Simulation summary

crystal	symmetry	functional	result
Sr2Cu(AsO4)2	C2/m	r²SCAN+U	average Bader volume per Sr atom 17.5 Å3; average Bader volume per Cu atom 13.6 Å3; average Bader volume per As atom 7.7 Å3; average Bader volume per O atom 16.3 Å3
Y2Rh2Ir3B4	Fmmm	r2SCAN	average Bader volume per Y atom 14.3 Å3; average Bader volume per Rh atom 15.9 Å3; average Bader volume per Ir atom 19.2 Å3; average Bader volume per B atom 8.0 Å3